Calculated properties

| Compound | Symmetry | Case | Functional | Remark | Result |
|---|---|---|---|---|---|
| monoclinic HfO2 | P2_1/c | Cr replacing Hf, charge -1, spin 3/2, about C1 symmetry, nucleus: O with 1 Cr at 1.94 Å and 2 Hf at 2.04 to 2.05 Å, 1.94 Å from the atom with the most spin | PBEsol on HSE06 geometries | - | isotropic ¹⁷O hyperfine coupling a 2.04 MHz; axial ¹⁷O hyperfine coupling b (A∥ = a + 2b) 2.11 MHz; quadrupole coupling eQVzz/h of ¹⁷O -2.10 MHz; net spin on the atom (in its Voronoi cell) 0.016 electrons |
| c-In2O3 | - | Ca replacing In, charge +1, spin 1, on the In site with 6 O at a mean 2.18 Å, about Ci symmetry, nucleus: O with 2 In at 2.15 to 2.23 Å and 1 Ca at 2.37 Å, with the most spin, mean of 2 alike | DD-PBE0 on HSE06 geometries | a lower, rearranged state exists | isotropic ¹⁷O hyperfine coupling a -18.9 MHz; axial ¹⁷O hyperfine coupling b (A∥ = a + 2b) -56.3 MHz; quadrupole coupling eQVzz/h of ¹⁷O -13.2 MHz; net spin on the atom (in its Voronoi cell) 0.747 electrons |
| ZnO | - | Co replacing Zn, charge +1, spin 2, about Cs symmetry, nucleus: O with 4 Zn at 1.95 to 1.98 Å, 4.96 Å from the atom with the most spin, mean of 3 alike | r2SCAN on HSE06 geometries | in a test radical the isotropic part was over 25% off the all-electron value | isotropic ¹⁷O hyperfine coupling a -0.55 MHz; axial ¹⁷O hyperfine coupling b (A∥ = a + 2b) -0.34 MHz |
| low quartz (SiO2) | - | Ge–Al complex (Ge_Si–Al_Si), charge 0, spin 1/2, about C1 symmetry, nucleus: O with 1 Si at 1.62 Å and 1 Ge at 1.71 Å, 2.82 Å from the atom with the most spin | DD-PBE0 on HSE06 geometries | HSE06, which gave the structure, may spread the hole too far | isotropic ¹⁷O hyperfine coupling a -0.26 MHz; axial ¹⁷O hyperfine coupling b (A∥ = a + 2b) -5.03 MHz; quadrupole coupling eQVzz/h of ¹⁷O -7.20 MHz; net spin on the atom (in its Voronoi cell) 0.024 electrons |
| monoclinic ZrO2 | P2_1/c | La replacing Zr, charge +1, spin 1, about C1 symmetry, nucleus: O with 2 Zr at 2.05 to 2.24 Å, 1 O at 2.29 Å and 1 La at 2.36 Å, with the most spin, mean of 2 alike | r2SCAN on HSE06 geometries | a lower, rearranged state exists; in a test radical the isotropic part was over 25% off the all-electron value | isotropic ¹⁷O hyperfine coupling a -39.7 MHz; axial ¹⁷O hyperfine coupling b (A∥ = a + 2b) -37.5 MHz |
| alpha-quartz GeO2 | P3_121 | H–vacancy complex (H_i–V_O), charge 0, spin 1/2, about C1 symmetry, nucleus: O with 2 Ge at 1.73 to 1.78 Å, 3.97 Å from the atom with the most spin | PBEsol on HSE06 geometries | this charge is never the stable one | isotropic ¹⁷O hyperfine coupling a -58.8 MHz; axial ¹⁷O hyperfine coupling b (A∥ = a + 2b) -10.5 MHz; quadrupole coupling eQVzz/h of ¹⁷O -6.66 MHz; net spin on the atom (in its Voronoi cell) 0.066 electrons |
| InGaZnO4 | P2/m | F–F complex (F_i–F_O), Ga and Zn ordered in rows, charge +1, spin 1/2, on the O site with 2 Ga and 2 Zn at a mean 1.99 Å, about C1 symmetry, nucleus: O with 1 Ga at 1.90 Å and 2 Zn at 2.00 to 2.02 Å, 2.29 Å from the atom with the most spin | DFT-HSE06 | - | isotropic ¹⁷O hyperfine coupling a -70.5 MHz; axial ¹⁷O hyperfine coupling b (A∥ = a + 2b) -74.3 MHz; quadrupole coupling eQVzz/h of ¹⁷O -6.34 MHz; field-gradient asymmetry η 0.55; net spin on the atom (in its Voronoi cell) 0.455 electrons; net s spin on the atom (in its PAW sphere) 0.012 electrons |
| HfZrO4 | Pc | F on O's site, polar orthorhombic phase, Hf and Zr in alternate (001) planes, charge 0, spin 1/2, on the O site with 1 Hf and 2 Zr at a mean 2.11 Å, about C1 symmetry, nucleus: O with 2 Zr at 2.01 to 2.21 Å and 1 Hf at 2.09 Å, 2.21 Å from the atom with the most spin | r2SCAN on HSE06 geometries | in a test radical the isotropic part was over 25% off the all-electron value | isotropic ¹⁷O hyperfine coupling a -7.81 MHz; axial ¹⁷O hyperfine coupling b (A∥ = a + 2b) -3.43 MHz |